Simulation summary

1. baddeleyite-type hafnium(IV) oxide, interstitial N atom paired with an interstitial N atom, charge +1, spin 1/2, about C1 symmetry, nucleus: O with 3 Hf at 2.04 to 2.12 Å, 2.53 Å from the atom with the most spin: r2SCAN on HSE06 geometries (remark: this charge is never the stable one; the sign means little, as η is near 1) ¹⁷O quadrupole coupling constant -0.81 MHz
2. α-quartz silicon(IV) oxide (space group P3221), Si-site Ga, charge +1, spin 1, about C1 symmetry, nucleus: O with 2 Si at 1.59 to 1.64 Å, 2.48 Å from the atom with the most spin: PBEsol on HSE06 geometries (remark: HSE06, which gave the structure, may spread the hole too far; the sign means little, as η is near 1) ¹⁷O quadrupole coupling constant -4.60 MHz